| Formula | Space group | System | Method | Remark | Result |
|---|---|---|---|---|---|
| gas-phase reaction GeF(OH)3 → GeF(OH)2 + OH | - | - | CCSD(T)//PBE0-D3(BJ) | not checked against measurements | bond dissociation enthalpy at 298 K 446.4 kJ/mol |
| Pd in place of one Si atom 3.1 Å below the Si-terminated C54-TiSi2(111) surface | - | axes a < b < c | r²SCAN+rVV10 on rescaled rev-vdW-DF2 geometries | the same calculation in rev-vdW-DF2 missed its lab check on pure metals; the clean surface is partly reconstructed | substitution energy of Pd for Si relative to bulk Pd and bulk Si 0.42 eV; segregation energy relative to the equivalent site 4.4 Å below the surface (negative if this site is favored) -0.32 eV |
| clean NiAl(110) | - | surface Ni atom (bonded to 6 Al and 4 Ni, and to Si and I of the adsorbate; level with the adsorbate-free surface's top heavy atom; one of 2 alike) beside intact adsorbed SiH2I2, coverage 1.08 per nm² | r²SCAN on r²SCAN+rVV10 geometries | partly dissociated, with a bond stretched by over 18% | ground-state Bader charge of Ni -1.30 e; final-state Bader charge of Ni, including the core-hole charge -0.53 e |
| tungsten silicide (WSi2) | I4/mmm | F interstitial defect | r²SCAN + defect scattering theory | not checked against measurements; only the initial slope, as a whole at.% may add far less; may not be converged with the cell's size | direction-averaged residual resistivity per atomic percent in the dilute limit 17.3 μΩ cm per at.%; dρ_0,a/dc (c → 0) 19.1 μΩ cm per at.%; out-of-plane (c-axis) residual resistivity per at.%, dilute limit 13.5 μΩ cm per at.% |
| first intermediate in the aqueous cleavage of the Si-F bond of SiF3-F by NH3 | - | 3 further explicit waters, etchant at 1 mol/L, associative path; at this point: adduct | ωB97M-V/SMD//B3LYP-D4 | - | Si-F Wiberg bond order (bond to the leaving group) 0.60; IAO atomic charge at the Si centre 2.06 e; intrinsic atomic orbital (IAO) charge of the departing fluorine -0.60 e; Wiberg bond order of the new Si–O bond 0.70 |
| amorphous In2O3 | - | O atom (neighbours In at 2.06 Å (which has 6 O), In at 2.09 Å (5 O), In at 2.09 Å (5 O); 2.43 Å from the defect) at an O vacancy holding two H (charge 0; as two H on metals; the missing O was bonded to 4 In; nearest metals In at 1.8 Å, In at 2.4 Å, In at 2.5 Å, In at 3.1 Å and In at 3.7 Å) | LAK ΔSCF on r²SCAN geometries | not checked against measurements; a learned potential made the glass | O 1s binding energy relative to the average for oxygen in the defect-free film -0.17 eV |
| clean (0001) surface of ruthenium | - | Cl atom (bonded to 3 Ru of the surface) of reacted AlMeCl2 (split into CH3AlCl (on Ru) and Cl (on Ru)), coverage 0.99 per nm² | PBEsol ΔSCF on r²SCAN+rVV10 geometries | not checked against measurements; other products may be lower | core-level Cl 2p3/2 binding-energy shift (relative to Cl bonded to Al in gaseous AlMeCl2, after adding the adsorbate-free surface's work function) -1.77 eV |
| amorphous In-Ga-Zn oxide (In:Ga:Zn = 1:3:2) | - | O atom (bonded to 1 In and 2 Ga; 3.19 Å from the defect) at interstitial H (charge -1; as a hydroxyl; nearest metals Zn at 2.6 Å, In at 2.6 Å, In at 2.7 Å, Ga at 3.0 Å and Ga at 3.1 Å) | r2SCAN | not checked against measurements; a learned potential made the glass; metals trap two of the electrons, and in HSE06 such forms are almost never as stable as charge +1; without the cell's charged background, about 0.2 eV higher per unit of positive charge; with the core hole its sign may differ | O 1s binding energy shift in the initial-state approximation, relative to the O mean in the pristine film 0.77 eV; initial-state contribution to the O 1s binding energy shift, referenced to the same atom with no defect present -0.06 eV |
| ion-pair production in the gas phase (e + InFBr → InF⁺ + Br⁻ + e) | - | - | r²SCAN-D4//ωB97X-D3(BJ) | not checked against measurements | 0 K thermochemical threshold energy 8.05 eV |
| bare Cu(111) | - | tricarbonyl(trimethylenemethane)ruthenium adsorbed on a full inhibitor layer of ethanol (bound by EtOH → C2H5O* + ½ H2; 4.7 per nm²), less one molecule per cell,, 1.48 nm² cell | r²SCAN+rVV10 | the inhibitors move aside, over an unknown barrier | shortest adsorbate–surface H–Cu distance (H of the adsorbate, Cu of the surface) 2.72 Å; vertical distance of the precursor's Ru above the undisturbed layer's highest heavy atom 1.6 Å; net molecular charge in the adsorbed state (Bader partitioning) -0.07 e |
| surface reaction TiCl2* + H* ⟶ TiCl* + HCl* on the N/Ti-terminated TiN(100) slab | - | - | RPBE//rev-vdW-DF2 | the saddle is only one stage's, and another may be higher; freeing the products takes more than this barrier; DFT didn't follow the whole path; a reactant or product has no intact minimum | activation energy relative to the separately adsorbed reactants 2.47 eV |
| the gas-phase dissociative electron attachment e⁻ + AlCpMe2 → AlMe2⁻ + Cp | - | - | r²SCAN-D4//ωB97X-D3(BJ) | not checked against measurements | 0 K thermochemical threshold energy 2.51 eV |
| amorphous In-Zn oxide (In:Zn = 5:1) | - | O atom (bonded to 3 In and 1 Zn; 3.63 Å from the defect) at an O vacancy holding two H (charge +2; as one H on metal and a hydroxyl; the missing O was bonded to 4 In and 1 Zn; nearest metals Zn at 2.0 Å, In at 2.3 Å, In at 2.6 Å, In at 2.7 Å and In at 2.8 Å) | HSE06 on r²SCAN geometries | such values missed their lab check; a learned potential made the glass | ¹⁷O QCC (C_Q) -2.90 MHz |
| low-density amorphous structure of InGaZnO4 at 5.53 grams per cubic centimetre | - | O atom (bonded to 1 In and 2 Ga at 1.83 to 2.14 Å), defect-free, quenched sample 5 | HSE06 on r²SCAN geometries | such values missed their lab check; a learned potential made the glass | ¹⁷O QCC (C_Q) 5.56 MHz |
| gallium-doped TiO2 anatase with interstitial lithium (2 Ga in place of Ti and 2 Li_int in 8 formula units) | - | lowest arrangement found, stress-free, space group P-1 | HSE06 on r²SCAN+rVV10 geometries | not checked against measurements | calculated bandgap 3.62 eV |
| amorphous In-Ga-Zn oxide (In:Ga:Zn = 4:2:3) | - | O atom (of a hydroxyl; neighbours Zn at 2.02 Å (which has 4 O), Zn at 2.05 Å (4 O), In at 2.30 Å (6 O); H at 0.993 Å; 0.99 Å from the defect) at interstitial H (charge +1; as a hydroxyl; nearest metals Zn at 2.3 Å, Zn at 2.4 Å, In at 2.7 Å, In at 2.8 Å and Ga at 2.9 Å) | r2SCAN | not checked against measurements; a learned potential made the glass; the structure isn't a minimum in HSE06; includes a lasting rearrangement of the glass; without the cell's charged background, about 0.2 eV higher per unit of positive charge; with the core hole its sign may differ | O 1s binding energy shift in the initial-state approximation, relative to the O mean in the pristine film 0.85 eV; initial-state contribution to the O 1s binding energy shift, referenced to the same atom with no defect present 0.82 eV |